DFT results

Formula; Symmetry; Case; Functional; Remark; Result
amorphous Al2O3 with 7.2 OH per nm²; -; Hf atom (bonded to 10 C and 2 Cl, and to O of the surface) of intact adsorbed HfCp2Cl2, coverage 0.90 per nm²; r2SCAN ΔSCF on r2SCAN+rVV10 geometries; "not checked against measurements; one small patch, and a learned potential made the glass; the surface is metastable, as it has a lower form; less sure for a transition metal in a compound"; "core-level Hf 4f7/2 binding-energy shift (relative to Hf bonded to 2 Cl and 10 C in gaseous HfCp2Cl2) -0.52 eV; initial-state part of the Hf 4f7/2 shift (relative to Hf bonded to 2 Cl and 10 C in gaseous HfCp2Cl2) 0.25 eV; final-state (screening) part of the Hf 4f7/2 shift (relative to Hf bonded to 2 Cl and 10 C in gaseous HfCp2Cl2) -0.77 eV"
(21-30)-oriented 180° domain wall in ZnO with the wurtzite structure; -; IDB* model, kink interval 2½ cells, step mechanism: kink motion, biaxial strain (in the plane perpendicular to the polarization axis): -4%; r2SCAN+rVV10; "not checked against measurements; small changes of the gap are unreliable"; "theoretical energy gap (of a single domain, on the supercell's k-mesh) 1.15 eV; theoretical energy gap (with the walls, on the supercell's k-mesh) 1.14 eV; valence band maximum referenced to the monodomain VBM 0.05 eV; change in conduction band minimum from the single-domain value 0.05 eV"
gaseous BH2Ph; -; name: phenylborane; binary-encounter-Bethe (BEB) theory on Hartree-Fock orbitals with an ωB97M-V threshold; not checked against measurements; "electron-impact total ionization cross section (TICS) at 10 eV 0.189 Å²; electron-impact total ionization cross section (TICS) at 12 eV 0.877 Å²; electron-impact total ionization cross section (TICS) at 15 eV 2.30 Å²; electron-impact total ionization cross section (TICS) at 20 eV 5.36 Å²; electron-impact total ionization cross section (TICS) at 30 eV 10.1 Å²; electron-impact total ionization cross section (TICS) at 50 eV 14.0 Å²"
GaAs; F-43m; in compression along [100], other stresses relaxed; r²SCAN; -; "true compressive stress at 0.8% compression 0.68 GPa; true compressive stress at 2% compression 1.67 GPa; true compressive stress at 4% compression 3.24 GPa; true compressive stress at 6% compression 4.65 GPa; true compressive stress at 8% compression 5.91 GPa; true compressive stress at 10% compression 7.01 GPa"
solid Zn(C7H10N2)(acac)2 (C7H10N2 has SMILES CN(C)c1ccncc1); -; molecular crystal, space group Fdd2, 2 formula units per primitive cell; rev-vdW-DF2; -; "average Zn-O bond distance 2.051 Å; average Zn-N bond distance 2.047 Å; closest intermolecular C···H contact 2.52 Å; shortest nonbonded H...H distance between molecules 2.08 Å; closest intermolecular O···H contact 2.44 Å; closest intermolecular Zn···C contact 4.17 Å"
gas-phase dissociative ionization e⁻ + SiMe2Et → SiMe2⁺ + C2H5 + 2 e⁻; -; -; CCSD(T)//ωB97X-D3(BJ); not checked against measurements; thermodynamic energy threshold E_thr at 0 K 10.34 eV
freestanding TiO2 thin film with (001) surfaces and 2 cation layers derived from the orthorhombic α-PbO2-type structure (Pbcn); -; pristine surface, indexed using lattice parameters 4.5, 5.5 and 4.9 Å; PBEsol on r2SCAN+rVV10 geometries; "not checked against measurements; these methods wrongly put other TiO2 phases below rutile"; ΔE_bulk of the parent crystal vs. rutile (P42/mnm) -23.0 meV per cation
SiF2 adsorbed on Si(100)-(2×1), with one Cl on each dimer atom; -; coverage 0.85 per nm², reacted: SiF2Cl (with Cl from the surface, on Si); r2SCAN+rVV10; "not checked against measurements; other products may be lower"; energy change on reactive adsorption of the gas-phase molecule (negative if exothermic) -1.95 eV
non-crystalline SiOCN with 11 atom % H (represented by Si40O40N18C10H14); -; reaction Si-N + HCl → Si-Cl + H-N of one molecule with one Si-N bond, one typical site, r(Si–N) = 1.72 Å, CN of attacked Si = 2 O + 2 N, CN of leaving N = 3 Si, θ(Si–N–Si) = 122°, 127° from the reacting bond; PBE0-D3(BJ) on r2SCAN+rVV10 geometries; "the glass is a bond-switching model; the attacked bond doesn't fully break"; "theoretical supercell bandgap at the Γ point in the transition state 5.43 eV; theoretical product-state energy gap of the cell at the Gamma point 5.50 eV"
CO adsorbed on the hydroxylated (-111) surface of monoclinic HfO2 carrying 2.3 terminal OH, 2.3 bridging OH and 2.3 H2O per nm²; -; coverage 0.76 × 10¹⁴ cm⁻², molecular state; r2SCAN+rVV10; not checked against measurements; adsorbate binding energy E_b (more negative = stronger binding) -0.51 eV
amorphous indium gallium zinc oxide with an atomic ratio of In:Ga:Zn = 2:1:1; -; "Zn atom (bonded to 4 O; 3.08 Å from the defect) at an O vacancy (charge 0; the missing O was bonded to 2 In, 1 Ga and 1 Zn; nearest metals Ga at 1.7 Å, In at 2.0 Å, In at 2.2 Å, Zn at 2.2 Å and Zn at 3.1 Å)"; HSE06 on r2SCAN geometries; "such values missed their lab check; a learned potential made the glass; it may ionize in a larger cell"; zinc-67 quadrupolar coupling C_Q 23.4 MHz
dehydrated a-SiO2 (strained, exposed Si sites, 1.4 free OH nm⁻²); -; "O atom (bonded to H and C; donating an H bond to O) of intact adsorbed acetic acid, coverage = 0.69/nm2"; HSE06 ΔSCF on r2SCAN+rVV10 geometries; "its lab check passed, but had no case like this; one small patch, and a learned potential made the glass; the surface is metastable, as it has a lower form; at best metastable, as a reacted form is lower"; "O 1s XPS peak position on a binding-energy scale zeroed at the adsorbate-free surface's vacuum level and calibrated with one measured line 540.39 eV; oxygen 1s core-electron binding energy shift (ΔCEBE) from the same level in the substrate 2.23 eV"
a free-standing (010) film of 7 cation layers cut from polar orthorhombic (Pca21) ZrO2; -; polar axis c, bare; one-shot HSE06 on r2SCAN+rVV10 orbitals and geometries; not checked against measurements; "surface energy per unit area (mean of both faces) 1.77 J m-2; E − E(bulk monoclinic P21/c) 485.1 meV per cation; relative energy of the parent bulk polymorph, referenced to bulk monoclinic P21/c 62.4 meV per cation"
gaseous SiF2(NCO)⁺; -; singlet, cation of: difluoro(isocyanato)silicon; ωB97X-D3(BJ); -; "charge on the Si atom from Hirshfeld population analysis (HPA) 1.02 e; net charge on each F atom from Hirshfeld population analysis -0.08 e; Hirshfeld charge on the isocyanato ligand 0.13 e"
reaction Al(C2H5)2(Cp)* → Al(C2H5)2* + (Cp)* on Al/Sc-terminated Al3Sc(111); -; -; harmonic transition-state theory on RPBE//rev-vdW-DF2; -; "log10 k_b (s⁻¹ per site, unit coverages) at 300 °C -0.6; log10 of the probability of reaction per surface impingement from the gas at 300 °C -10.0"
Ir(111), with a quarter layer of O in fcc hollows (2×2); -; "O atom (bonded to H and C; donating an H bond to O) of intact adsorbed acetic acid, coverage 0.98 per nm²"; RPBE ΔSCF on r2SCAN+rVV10 geometries; at best metastable, as a reacted form is lower; O 1s XPS peak position on a Fermi-referenced binding-energy scale calibrated with one measured line 533.14 eV
reaction SiCl* + H* → HCl* + Si* on Co/Si-terminated CoSi(100) precovered with 16.2 Si per nm²; -; surface cell area 1.17 nm²; rev-vdW-DF2; "this method missed its lab check on clean surfaces' barriers; the barrier may be far too high, as the path may not begin at the reactant's lowest pose; the surface itself rearranges; the layer rearranges into a lower form than its reference; the layer is metastable; it binds differently on the clean surface"; transition-state destabilisation relative to the clean surface, both energies referenced to the gas (positive = less stable) 0.37 eV
InP (110) surface, bare before adsorption, with 16.3 × 10¹⁴ Cl atoms/cm² adsorbed; -; removal of one surface atom as InCl(g), 1.47 nm² surface cell; r2SCAN+rVV10; "not checked against measurements; a rebuilt layer, which a real surface needn't reach; an upper bound"; energy required for removal at the least strongly held site found, any ligands being taken from the surface 2.80 eV
substrate-free cubic CeO2 film (Fm-3m fluorite phase, (111) orientation, 5 cation layers); -; H2O uptake: 7 per 51 Å² per face; LDA on r2SCAN+rVV10 geometries; the same calculation in r2SCAN+rVV10 missed its lab check; "surface energy per unit area (mean of both faces, relative to the crystal and free H2O at 0 K) -1.37 J m-2; [E(slab + n H2O) − E(bare slab) − n E(H2O)]/n -1.086 eV"
H loss from cyclic CH2CH2CH2CH2CH2CH* to cyclic CH2CH2CH2CH2CHCH* and adsorbed H on Al-terminated Al3Ti(110); -; -; harmonic transition-state theory on rev-vdW-DF2; this method missed its lab check on barriers; "base-10 logarithm of the forward reaction rate constant in s⁻¹ at 200 °C 2.0; base-10 logarithm of the forward reaction rate constant in s⁻¹ at 300 °C 4.0; base-10 logarithm of the forward reaction rate constant in s⁻¹ at 400 °C 5.4; log10 k_b (s⁻¹ per site, unit coverages) at 300 °C 5.4"
Ti5Ge3; P63/mcm; DFT-r2SCAN optimised crystal structure; r2SCAN + Boltzmann transport with a constant mean free path; "this method missed its lab check; the bands' parts of the mean Hall coefficient nearly cancel, so unequal scattering could change even its sign"; "effective carrier density derived from the magnitude of the averaged Hall coefficient at 295 K 5.46 ×10²² cm⁻³; Hall mobility μ_H at 295 K per nanometer of mean free path 0.487 cm²/Vs"
gas-phase dissociative ionization e⁻ + SnF4(py) → SnF3(py) + F⁺ + 2 e⁻; -; py: pyridine; B2GP-PLYP-D3(BJ)//ωB97X-D3(BJ); not checked against measurements; thermodynamic energy threshold E_thr at 0 K 22.15 eV
Os grown pseudomorphically on Au(110); -; film thickness of 3 monolayers; r2SCAN+rVV10; two layers have merged into one denser, buckled layer; "electronic work function (EWF) 4.96 eV; min. distance, first deposited layer to substrate gold atoms 2.77 Å; atoms-in-molecules (AIM) charge per atom of the first layer 0.19 e; size of the outermost atomic layer's Hirshfeld spin moment, per atom 0.00 μ_B; ε_d − E_F (top layer) -1.77 eV"
gas-phase reaction Pd(triaz)2 → Pd(triaz) + triaz; -; triaz: 1,3-diisopropyltriazenido; ωB97M-V//PBE0-D3(BJ); not checked against measurements; "BDE_298 312.7 kJ/mol; ΔG (298 K, 1 bar) 240 kJ/mol; ΔG (500 K, 1 bar) 190 kJ/mol; ΔG (700 K, 1 bar) 140 kJ/mol"